First-principles data

Ca1 Cu2 O3 in Pmmn, Bi(Cu), substitution level 1/16
functional: SOGGA
near-Fermi-level density of states (DOS, window half-width ≈ 0.4 eV): 0.306 states/eV per atom

As1 Cl1 Sr2 in R-3m
functional: r²SCAN+SOC
remark: doubtful
electron effective mass m*: 0.47 m₀

Ba3 Sb3 Y1 in C2/c, Rb(Ba) (4-fold site), substitution level 1/12
functional: MS0
calculated largest gap near EF: 0.568 eV
calculated electronic gap between occupied and empty levels: 0.000 eV

Cu4 Mo1 Ni3 in Pmm2
functional: PET-OMat-S (machine-learned potential)
volume: 12.0 Å³/atom

thallium hexafluorogermanate (11-20) surface in P-3m1, 8.7 Å thick film
functional: DFT-LDA
remark: doubtful: it includes the strain energy of another functional's geometry
surface energy σ: 0.38 J/m2

LiNbO3-type ZnTiO3 in R3c, C substituting for Zn, 1 in 8
functional: DFT (PBEsol)
substitutional energy: 4.39 eV

Cd2 Hg1 Se1 Te2 in C2
functional: HSE06 hybrid DFT
calculated largest gap near EF: 0.974 eV
calculated electronic gap between occupied and empty levels: 0.974 eV

Ba1 Ca3 O6 Pd2 in C2
functional: vdW-DF-cx
remark: doubtful
electron effective mass m*: 0.90 m₀

Be1 Hg1 S2 (11-20) surface in R3m, 9.3 Å thick film
functional: HSE12
CBM depth below vacuum: 3.65 eV

NbW3 in Fm-3m, (110) surface, 9.0 Å film
functional: optB86b-vdW
electron work function: 4.85 eV

Al1 Au2 Mn1 in P4/mmm, neutral Mn(Al), 32-atom simulation cell, with respect to the elemental phases
functional: r²SCAN+rVV10
remark: not the ground state; doubtful: it includes the strain energy of another functional's geometry
energy of formation: 0.02 eV

CsAcTe2 in R-3m, (11-20) surface, 7.2 Å film
functional: r2SCAN meta-GGA
surface energy σ: 0.50 J/m2

Au2 Cu1 Sn4 in C2/m
functional: r2SCAN meta-GGA
unit cell dimension a: 12.77 Å
lattice parameter b: 4.189 Å
c-axis length: 7.064 Å
ρ: 9.828 g/cm³
mean NN distance: 2.699 Å
β (conventional cell): 123.5 deg

VIr2Zn in P4/mmm
functional: DFT (PBEsol)
near-Fermi-level density of states (DOS, window half-width ≈ 0.2 eV): 0.750 states/eV per atom
average vF: 5.055 10⁵ m/s
arithmetic mean of the Voigt and Reuss shear moduli: 104.3 GPa
Hill-averaged Young's modulus: 274.9 GPa
elastic modulus C11: 433.9 GPa
elastic modulus C12: 131.5 GPa

Ag1 Mo7 in C2/m, neutral Mo(Ag), 32-atom supercell
functional: r2SCAN meta-GGA
remark: doubtful: the result may have an error that comes from the set-up or the analysis
mean radial displacement of the defect's first coordination shell (positive outward): -0.014 Å

ruthenium monoboride (100) surface in Immm, 8.7 Å thick film
functional: r2SCAN meta-GGA
mean NN distance: 1.971 Å
separation of the film's two opposite outermost atomic planes: 7.059 Å
shortest interatomic distance d_min: 1.805 Å